Computed values

crystal	space group	case	method	remark	highest optical phonon frequency at Γ [cm⁻¹]
L12 CrNi3	-	+2% uniaxial deformation along [001]	hybrid DFT (HSE06)	doubtful; without LO-TO splitting	298
Zn4S3Se	I4/mmm	-	DFT (r2SCAN)	without LO-TO splitting	269
strontium silver magnesium phosphide Sr3Ag2Mg2P4	P-3m1	biaxial ε_∥ = -1%, (10-10) plane	DFT (PBEsol)	without LO-TO splitting	337
intermetallic Ca2Pb	Fm-3m	-	hybrid DFT (HSE06)	without LO-TO splitting	172
TiSi3C4	P3m1	under 5 GPa pressure	DFT (r2SCAN)	without LO-TO splitting	897
magnesium hafnium titanium oxide Mg2HfTiO6	R3	+1.5% uniaxial deformation along [0001]	DFT (r2SCAN)	without LO-TO splitting	769
intermetallic IrCu2	C2/m	-	PET-OMat-S (machine-learned potential)	without LO-TO splitting	244
yttrium indium gallium selenide Y4In3GaSe2	Pm	+2.4% strain along [010], no Poisson relaxation	PET-OMat-S (machine-learned potential)	without LO-TO splitting	208